Within r2SCAN+U, K2Mn3O7 (space group P-1) is found to have a depth of the other spin channel's band edge below the valence band maximum of 0.53 eV and an E_CBM(opposite spin) − E_CBM of 0.49 eV. C24H40CoN2Si2 (space group P-1) was studied in r2SCAN+rVV10, where its depth of the other spin channel's band edge below the valence band maximum equals 1.21 eV and its E_CBM(opposite spin) − E_CBM equals 0.54 eV. CsCaUI6 (space group P-31c) was studied in r2SCAN+U, where its depth of the other spin channel's band edge below the valence band maximum equals 1.59 eV and its E_CBM(opposite spin) − E_CBM equals 0.54 eV. Within r2SCAN+rVV10, rhombohedral Na₄Ac₃PuS₈ (space group R-3m, no. 166) is found to have a depth of the other spin channel's band edge below the valence band maximum of 1.40 eV and an E_CBM(opposite spin) − E_CBM of 0.70 eV.